{"formula": "amorphous InGaZnO₄ generated with a cooling rate of 270 K/ps", "case": "O atom (bonded to 2 In, 1 Ga and 1 Zn; to 2 In and 1 Ga without the defect; 3.73 Å from the defect) at an O vacancy holding one H (charge +1; as H on metal; the missing O was bonded to 1 In and 2 Zn; nearest metals Zn at 1.8 Å, In at 2.2 Å, Zn at 2.3 Å, In at 2.8 Å and Ga at 3.1 Å)", "xc": "LAK on r2SCAN geometries", "remark": "such values missed their lab check; a learned potential made the glass; includes a lasting rearrangement of the glass", "oxygen-17 quadrupolar coupling C_Q [MHz]": 4.84}